Calculated properties

[GAM] Ge2H4O2SSe (Pc, No. 7), under an applied pressure of 2 GPa: electron effective mass m* = 0.68 m_0
[AM05] Ca2AgBiSe4 (P2/m) (remark: doubtful): electron effective mass m* = 0.21 m_0
[LAK] Hf2ZrSiO8 (P-42m, No. 111): electron effective mass m* = 2.37 m_0
[HLE17] C18H14N2O2Te2 (P21/c) (remark: doubtful): electron effective mass m* = 4.54 m_0
[r2SCAN] Cs2SrSnGeSe4 (Cm, No. 8): electron effective mass m* = 0.43 m_0
[rVV10] Hf4Se2TeS5 (Cm, No. 8): electron effective mass m* = 0.44 m_0
[TPSS] Hf2SnSiO8 (P2/m, No. 10): electron effective mass m* = 0.45 m_0
[HSE06+D3] Hf2SnS4Se2 (P3m1), at 2 GPa: electron effective mass m* = 0.47 m_0